DFT results

Q: What does PET-MAD-S 1.6 (machine-learned potential) give for Ti4Al3 (P6/mmm, No. 191)?
A: The lowest q = 0 optical phonon frequency ν_opt (minus sign if imaginary) is 154.6 cm-1.

Q: What does MACE-MPA-0 (machine-learned potential) give for BaLu2S4 (Fd-3m)?
A: The lowest q = 0 optical phonon frequency ν_opt (minus sign if imaginary) is 42.35 cm-1.

Q: What does GGA-PBEsol give for Mg2Zr2Al (I4/mmm, No. 139)?
A: The electronic DOS in a window of about ±0.2 eV centered on the Fermi energy is 0.603 states/eV per atom.

Q: What does GGA-PBEsol give for Hf2ZrCuN (P4/mmm, No. 123)?
A: The formation energy from the elements is -0.76 eV/atom.

Q: What does DFT-LDA give for Pb4SSe2Te (R3m, No. 160)?
A: The theoretical bandgap energy is 0.17 eV.

Q: What does GGA-PBEsol give for LiCo2IO6 (R3, No. 146)?
A: The lowest q = 0 optical phonon frequency ν_opt (minus sign if imaginary) is 176.0 cm-1.

Task: estimate the GW (G0W0@r²SCAN) result for LaScIn2O6 (R-3, No. 148) (with the lattice vectors of LaAlIn2O6).
Answer: theoretical minimum direct band gap 4.921 eV

Q: What does r²SCAN+rVV10+SOC give for MgZn3S4 (C2/m, No. 12)?
A: The atomic volume is 16.4 Å^3/atom.